First-principles data

With r2SCAN meta-GGA, we obtain for Cu$_{6}$GeWS$_{8}$ (P6$_{3}$mc) (at a temperature of 600 K) a median free path (heat carriers) of 72 nm, a median speed (heat carriers) of 2.2 km/s and a median lifetime (heat carriers) of 30 ps.